{"compound": "thermal ALD of Cu on the (111) face of Cu from [Cu(iPr-amd)]2 (first half-cycle) and HCOOH (second half-cycle)", "system": "doses: 10 Pa for 2 s then 100 Pa for 10 s, with 5 s purges, iPr-amd: N,N'-diisopropylacetamidinate", "method": "a mean-field microkinetic model on r2SCAN+rVV10//rev-vdW-DF2 (worse than guessing on published processes)", "remark": "this model missed its lab check; the precursor already loosens a ligand as it lands; the model has no sink for the precursor's carbon, so any that stays limits growth; unlimited, CVD-like growth from an endless supply of gas", "net GPC (Cu, 100 °C) [atoms/nm²]": 52, "net GPC (Cu, 200 °C) [atoms/nm²]": 6000}
{"compound": "thermal ALD of CuAl2 on Al-terminated θ-CuAl2(001) from [Cu(iPr-amd)]2, then Al(CH3)3", "system": "doses: 10 Pa for 2 s then 100 Pa for 10 s, with 5 s purges, iPr-amd: N,N'-diisopropylacetamidinate", "method": "a mean-field microkinetic model on optB88-vdW//rev-vdW-DF2 (worse than guessing on published processes)", "remark": "this model missed its lab check; the precursor already loosens a ligand as it lands; the model has no sink for the precursor's carbon, so any that stays limits growth; saturation is unsure, as dense layers rebuild the surface; the cycles deposit an excess of the co-reactant's metal, with solid AlN favoured; the co-reactant alone keeps depositing its own metal", "net GPC (Cu, 400 °C) [atoms/nm²]": 0.00}